Computed values

| compound | system | theory | remark | result |
|---|---|---|---|---|
| C54-TiSi2(001)/C54-TiSi2(001) interface containing S at an areal density of 6.8 × 10¹⁴ atoms/cm² | bottom-to-top sequence, in-plane close-packed directions aligned, indexed with a < b < c | DFT (PBEsol) | the same calculation in r2SCAN missed its lab check; an idealized interface; the parted faces rebuild; a lower structure may exist | work of separation W_sep at the weakest plane 1.42 J m-2 |
| anti-post-perovskite V3PN | - | LAK | not checked against measurements | specific Sharvin conductance, (111) plane 0.683 ×10¹⁵ S/m²; mean ballistic G/A, averaged over all planes 0.623 ×10¹⁵ S/m² |
| α-aluminum oxide | N(i), charge 0, C1 symmetry, local vibrational mode: the only one found about its light atoms, mainly a stretch of O-N | HSE06 at r2SCAN's lattice | its lab check passed, but had no case like this | harmonic wavenumber ν̃ 1417 cm⁻¹ |
| gas-phase electron-impact dissociative ionization AlF(NH2) + e⁻ → NH2⁺ + AlF + 2e⁻ | - | ωB97M-V//ωB97X-D3(BJ) | not checked against measurements | thermochemical onset at 0 K 13.26 eV |